Calculated properties

Formula  System  Functional  Remark  Si 2p E_B(defective) − E_B(pristine) in the initial-state picture for an atom 3.7 Å from the defect centre [eV]  Initial-state Si 2p core-level shift (CLS) in binding energy vs. pristine bulk, mean over 2 atoms 4.0 Å from the defect centre [eV]  Initial-state Si 2p core-level shift (CLS) in binding energy vs. pristine bulk, mean over 2 atoms 4.3 Å from the defect centre [eV]
4H-SiC  Be incorporated on the Si sublattice complexed with Ti incorporated on the Si sublattice, 4H, charge -2, sites Si[4 C, 1.89–1.90 Å] and Si[4 C, 1.88–1.89 Å]  DFT-r2SCAN  such values missed their lab check  -0.75  -0.91  -0.87